{"compound": "HfO₂/GaAs(110)", "system": "mean line of the regular Ga atoms inside the GaAs in a stack", "method": "PBEsol on HSE06 geometries", "remark": "one small model of the interface", "atom-to-atom standard deviation σ of the Ga 2p chemical shift (initial state) [eV]": 0.05}
{"compound": "coherent epitaxial film of In₀.₅Al₀.₅As on the (001) surface of In₀.₅Ga₀.₅As", "system": "mean line of the regular Ga atoms inside the In0.5Ga0.5As in a stack", "method": "PBEsol on HSE06 geometries", "remark": "one small model of the interface; the alloy is an ordered stand-in", "atom-to-atom standard deviation σ of the Ga 2p chemical shift (initial state) [eV]": 0.00}
{"compound": "HfO₂ on In₃GaZn₂O₈ (both amorphous)", "system": "mean line of the regular Ga atoms inside the amorphous In3GaZn2O8 in a stack", "method": "PBEsol on HSE06 geometries", "remark": "one small model of the interface", "atom-to-atom standard deviation σ of the Ga 2p chemical shift (initial state) [eV]": 0.10}
{"compound": "Al₂SiO₅/GaN(0001)", "system": "mean line of the regular Ga atoms inside the GaN in a stack", "method": "PBEsol on HSE06 geometries", "remark": "one small model of the interface", "atom-to-atom standard deviation σ of the Ga 2p chemical shift (initial state) [eV]": 0.05}
{"compound": "amorphous Al2O3 on amorphous InGaZnO4", "system": "mean line of the regular Ga atoms inside the amorphous InGaZnO4 in a stack", "method": "PBEsol on HSE06 geometries", "remark": "one small model of the interface", "atom-to-atom standard deviation σ of the Ga 2p chemical shift (initial state) [eV]": 0.19}